Computed values

Compound & Case & Method & Remark & Result \\
\hline
bilayer of α-In2Se3-type Ga2Te3 (fourfold side down) in AbBcA CbBaC stacking & sites lettered from the bottom, anions in capitals & rev-vdW-DF2 with spin-orbit coupling & not checked against measurements; rough, as the gap is nearly or fully closed; a layer's own planes slip at some shifts, so it may keep its form only by symmetry & VB edge position at Γ relative to E$_{vac}$ on the upper side -5.156 eV; fraction of the VBM state localized on layer 1 from the bottom 2 %; fraction of the VBM state localized on layer 2 from the bottom 98 %; CB minimum w.r.t. the vacuum above the top surface (k at 0.96 of Γ→M) -5.259 eV; fraction of the CBM state localized on layer 1 from the bottom 84 %; fraction of the CBM state localized on layer 2 from the bottom 16 % \\
bilayer of CdI$_2$-type ZnBr$_2$ on ZrSe$_2$ in parallel AbC AbC stacking (sites lettered from the bottom) & sites lettered from the bottom, anions in capitals, strained to a common lattice & r2SCAN+rVV10 & not checked against measurements & VB edge position at Γ relative to E$_{vac}$ on the upper side -5.833 eV; fraction of the VBM state localized on layer 1 from the bottom 100 %; fraction of the VBM state localized on layer 2 from the bottom 0.00 %; CBM energy at the M point referenced to the top-surface vacuum level -5.092 eV; fraction of the CBM state localized on layer 1 from the bottom 99 %; fraction of the CBM state localized on layer 2 from the bottom 1 % \\
AbC BaC-stacked PtSSe on HfS$_2$, with PtSSe ordered Se-Pt-S from the bottom & sites lettered from the bottom, anions in capitals, strained to a common lattice & rev-vdW-DF2 with spin-orbit coupling & not checked against measurements & valence-band maximum (VBM) energy referenced to the upper vacuum level, at a fraction 0.41 of the path from Γ to K -6.432 eV; fraction of the VBM state localized on layer 1 from the bottom 1 %; fraction of the VBM state localized on layer 2 from the bottom 99 %; CBM energy at the M point referenced to the top-surface vacuum level -6.158 eV; fraction of the CBM state localized on layer 1 from the bottom 99 %; fraction of the CBM state localized on layer 2 from the bottom 1 % \\
bilayer of GaSe-type GaInS2 (S-Ga-In-S from the bottom) on SnSe2 in AbC BccB stacking & sites lettered from the bottom, anions in capitals, strained to a common lattice & r2SCAN+rVV10 & not checked against measurements & top of the valence band at 0.24 of the distance from Γ to M referred to the vacuum level above -6.513 eV; fraction of the VBM state localized on layer 1 from the bottom 100 %; fraction of the VBM state localized on layer 2 from the bottom 0.00 %; CBM energy at the M point referenced to the top-surface vacuum level -5.496 eV; fraction of the CBM state localized on layer 1 from the bottom 98 %; fraction of the CBM state localized on layer 2 from the bottom 2 % \\
parallel-stacked bilayer WSi$_2$N$_4$ (AbBcBbA BcCaCcB) & at +4% biaxial strain, sites lettered from the bottom, anions in capitals & HSE06 on r2SCAN+rVV10 geometries & not checked against measurements & VB edge position at Γ relative to E$_{vac}$ on the upper side -5.025 eV; fraction of the VBM state localized on layer 1 from the bottom 98 %; fraction of the VBM state localized on layer 2 from the bottom 2 %; conduction band edge at K with respect to the vacuum level above the slab -3.499 eV; fraction of the CBM state localized on layer 1 from the bottom 0.00 %; fraction of the CBM state localized on layer 2 from the bottom 100 % \\
bilayer of SnSSe (S-Sn-Se from the bottom) in AbC AcB stacking & sites lettered from the bottom, anions in capitals & r2SCAN+rVV10 & not checked against measurements & VB edge position at Γ relative to E$_{vac}$ on the upper side -6.125 eV; fraction of the VBM state localized on layer 1 from the bottom 100 %; fraction of the VBM state localized on layer 2 from the bottom 0.00 %; CBM energy at the M point referenced to the top-surface vacuum level -5.122 eV; fraction of the CBM state localized on layer 1 from the bottom 11 %; fraction of the CBM state localized on layer 2 from the bottom 89 % \\
bilayer of GaSe-type GaInS2 (S-Ga-In-S from the bottom) in AbbA CbbC stacking & sites lettered from the bottom, anions in capitals & r2SCAN+rVV10 & not checked against measurements & valence-band maximum (VBM) energy referenced to the upper vacuum level, at a fraction 0.21 of the path from Γ to K -6.663 eV; fraction of the VBM state localized on layer 1 from the bottom 24 %; fraction of the VBM state localized on layer 2 from the bottom 76 %; Γ-point CB edge position vs. top vacuum level -4.808 eV; fraction of the CBM state localized on layer 1 from the bottom 85 %; fraction of the CBM state localized on layer 2 from the bottom 15 % \\
AbC AcB-stacked HfSSe on SnS$_2$, with HfSSe ordered S-Hf-Se from the bottom & sites lettered from the bottom, anions in capitals, strained to a common lattice & LDA & not checked against measurements & VBM relative to the vacuum level above -5.828 eV; E$_{CBM}$ w.r.t. the vacuum above the top surface -5.517 eV \\
antiparallel bilayer of Bi2SeTe2 in AbCaB CbAcB stacking & sites lettered from the bottom, anions in capitals & HSE06 on r2SCAN+rVV10 geometries & not checked against measurements & valence-band maximum (VBM) energy referenced to the upper vacuum level, at a fraction 0.08 of the path from Γ to K -5.523 eV; fraction of the VBM state localized on layer 1 from the bottom 51 %; fraction of the VBM state localized on layer 2 from the bottom 49 %; Γ-point CB edge position vs. top vacuum level -4.473 eV; fraction of the CBM state localized on layer 1 from the bottom 47 %; fraction of the CBM state localized on layer 2 from the bottom 53 % \\
bilayer of MoSiGeN4 (N-Ge-N-Mo-N-Si-N from the bottom) on MoSi2N4 in AbBcBbA BcCaCcB stacking & sites lettered from the bottom, anions in capitals, strained to a common lattice & r2SCAN+rVV10 & not checked against measurements & VB edge position at Γ relative to E$_{vac}$ on the upper side -4.668 eV; fraction of the VBM state localized on layer 1 from the bottom 99 %; fraction of the VBM state localized on layer 2 from the bottom 1 %; conduction band edge at K with respect to the vacuum level above the slab -3.679 eV; fraction of the CBM state localized on layer 1 from the bottom 0.00 %; fraction of the CBM state localized on layer 2 from the bottom 100 % \\
bilayer of BiTeBr (Te-Bi-Br from the bottom) on BiTeBr (Br-Bi-Te from the bottom) in AcB CbA stacking & sites lettered from the bottom, anions in capitals & r2SCAN+rVV10 & not checked against measurements & VB edge position at Γ relative to E$_{vac}$ on the upper side -6.402 eV; fraction of the VBM state localized on layer 1 from the bottom 50 %; fraction of the VBM state localized on layer 2 from the bottom 50 %; Γ-point CB edge position vs. top vacuum level -4.832 eV; fraction of the CBM state localized on layer 1 from the bottom 50 %; fraction of the CBM state localized on layer 2 from the bottom 50 % \\
SnSSe(S-Sn-Se)/HfSe$_2$ in AbC AbC stacking, SnSSe on top and its atoms listed from the bottom & sites lettered from the bottom, anions in capitals, strained to a common lattice & rev-vdW-DF2 with spin-orbit coupling & not checked against measurements; rough, as the gap is nearly or fully closed & VB edge position at Γ relative to E$_{vac}$ on the upper side -5.351 eV; fraction of the VBM state localized on layer 1 from the bottom 100 %; fraction of the VBM state localized on layer 2 from the bottom 0.00 %; CBM energy at the M point referenced to the top-surface vacuum level -5.309 eV; fraction of the CBM state localized on layer 1 from the bottom 23 %; fraction of the CBM state localized on layer 2 from the bottom 77 % \\